1. Fr4AuCl3 (space group Cmmm), neutral Au interstitial, 32-atom cell: DFT (r2SCAN) net spin moment of the cell 1 μB, largest spin moment on one atom 0.138 μB
2. Rb₂Li₂ZrTe₄ (space group C2), neutral lithium-on-zirconium antisite defect, 36 atoms per supercell: vdW-DF-cx (remark: doubtful: the moment doesn't fit the electron count, so bands are partly filled on this k-mesh) net spin moment of the cell 0.750 μB, largest spin moment on one atom 0.192 μB
3. CaAl4O7 (space group C2/c), Hf substituting for Ca, 1 in 4: OFR2 (remark: doubtful: the moment doesn't fit the electron count, so bands are partly filled on this k-mesh) net spin moment of the cell 0.889 μB, largest spin moment on one atom 0.618 μB
4. double perovskite Ca₂FeSbO₆, neutral calcium vacancy, 40 atoms per supercell: DFT (r2SCAN) (remark: not the ground state) net spin moment of the cell 18 μB, largest spin moment on one atom 4.016 μB
5. Cs2NaFeCl6 (space group I4/mmm), Se substituting for Cl, 1 in 18: AM05 net spin moment of the cell 14 μB, largest spin moment on one atom 3.913 μB
6. delafossite ScCuO₂ (space group R3̄m), tin substituting for scandium, 1 out of 13: r2SCAN+rVV10 net spin moment of the cell 1 μB, largest spin moment on one atom 0.208 μB
7. scheelite-type CaMoO₄, sodium substituting for calcium, 1 out of 8: DFT (LDA) (remark: doubtful: the moment doesn't fit the electron count, so bands are partly filled on this k-mesh) net spin moment of the cell 0.533 μB, largest spin moment on one atom 0.031 μB
8. Ca4O3F2 (space group C2/m), Cl substituting for O (6-fold site), 1 in 9: DFT (LDA) (remark: doubtful) net spin moment of the cell 0.103 μB, largest spin moment on one atom 0.004 μB
9. CsGeO₆I (space group P312), neutral fluorine interstitial, 27 atoms per supercell: PBEsol+SOC net spin moment of the cell 0.998 μB, largest spin moment on one atom 0.420 μB, largest orbital moment on one atom, in size 0.001 μB
10. Na₂Li₂RuO₄ (space group C2/m), platinum substituting for lithium, 1 out of 6: DFT (r2SCAN) (remark: not the ground state) net spin moment of the cell 7 μB, largest spin moment on one atom 1.386 μB
11. CdHg₂ZnS₄ (space group I4̄2m), antimony substituting for sulfur, 1 out of 16: DFT (LDA) (remark: doubtful) net spin moment of the cell 0.000 μB, largest spin moment on one atom 0.000 μB
12. HfZrS₂Se₂ (space group P2/m), bismuth substituting for selenium (next to 3 Zr), 1 out of 8: r2SCAN+D3(BJ) (remark: doubtful) net spin moment of the cell 0.111 μB, largest spin moment on one atom 0.043 μB
13. BaAg₂F₈ (space group I422), zinc substituting for silver, 1 out of 6: DFT (r2SCAN) net spin moment of the cell 1 μB, largest spin moment on one atom 0.292 μB
14. aureolin (K₃CoN₆O₁₂), neutral hydrogen interstitial, 44 atoms per supercell: DFT (LDA) net spin moment of the cell 1 μB, largest spin moment on one atom 0.432 μB
15. CoNiInSb (space group Pmma), neutral boron interstitial, 32 atoms per supercell: DFT (PBEsol) (remark: doubtful) net spin moment of the cell 3.135 μB
16. InGaSeTe (space group R3m), neutral indium vacancy (next to 1 Ga and 3 Te), 32 atoms per supercell: rev-vdW-DF2 (remark: doubtful: the moment doesn't fit the electron count, so bands are partly filled on this k-mesh) net spin moment of the cell 0.630 μB, largest spin moment on one atom 0.106 μB